Formula & Space group & Functional & Volume [Å³ per atom] \\
\hline
Zr$_2$SeS$_2$ & Immm & DFT-r2SCAN & 21.6 \\
MgSe$_2$ & Pnnm & r²SCAN+rVV10 & 22.9 \\